DFT results

Q: What does HSE give for a single Ti-for-Mo substitution in a freestanding 2H-MoS2 monolayer strained in plane to ε_xx = ε_yy = +4% (remark: not checked against measurements)?
A: The neutral-state formation energy with hcp titanium and body-centred cubic molybdenum as the reference phases is -0.72 eV.

Task: estimate the rev-vdW-DF2 result for Ca_W in free-standing monolayer 2H-WS2 (remark: not checked against measurements).
Answer: charge-neutral formation energy from face-centered cubic calcium and body-centered cubic tungsten 2.62 eV

Task: estimate the r2SCAN+rVV10 result for W on Te's site in free-standing monolayer 2H-MoTe2 (remark: not checked against measurements).
Answer: E_f(q=0) relative to bcc W and solid Te 4.83 eV